formula  system  method  remark  S 2p3/2 BE (vs. E_vac of the adsorbate-free surface, one-point calibration to experiment) [eV]
hydroxylated bixbyite Y2O3(111), with 3.1 bridging OH per nm²  S atom (in C2H5S; bonded to C, and to 2 Y of the surface) of reacted EtSH (split into C2H5S (on Y) and H (on O)), coverage 0.52 per nm²  PBEsol ΔSCF on r²SCAN+rVV10 geometries  its lab check passed, but had no case like this; other products may be lower  165.44
(001)-oriented anatase TiO₂ after surface hydroxylation (4.7 × 10¹⁴ terminal OH groups/cm²)  S atom (in CH3O3S; bonded to 3 O and C) of reacted MeSO3H (split into CH3O3S (on Ti) and H (on O)), areal coverage of 0.78 per square nanometer  PBEsol ΔSCF on r²SCAN+rVV10 geometries  its lab check passed, but had no case like this; the real surface's full reconstruction is left out; other products may be lower  173.78
α-cristobalite SiO2(101) with 4.9 single silanols per nm²  S atom (in Cl3HSW; bonded to H and W) of the adsorbed product of the step O-WCl4* + H2S → O-WCl3(SH)* + HCl (earlier: WCl5 binds at O-H and loses Cl as HCl), coverage 0.61 per nm²  r²SCAN ΔSCF on r²SCAN+rVV10 geometries  its lab check passed, but had no case like this; the product may have lower forms  169.13
hydroxylated (0001) surface of wurtzite ZnO with 5.6 bridging OH groups per nm²  S atom (in SH; bonded to H, and to Zn of the surface) of the adsorbed product of the step OH* + H2S → SH* + H2O, areal coverage of 0.92 per square nanometer  PBEsol ΔSCF on r²SCAN+rVV10 geometries  its lab check passed, but had no case like this; the slab has an unscreened polarization field; the slab's own field lowers the top's lines by roughly 0.2 eV against the substrate's; the product may have lower forms  164.95
fluorinated monoclinic HfO₂(1̄11) surface (18.3 F/nm²)  S atom (bonded to H and C, and to Hf of the surface) of intact adsorbed MeSH, areal coverage of 0.76 per square nanometer  HSE06 ΔSCF on r²SCAN+rVV10 geometries  its lab check passed, but had no case like this; the surface is metastable, as it has a lower form; a bond of the surface opens  170.10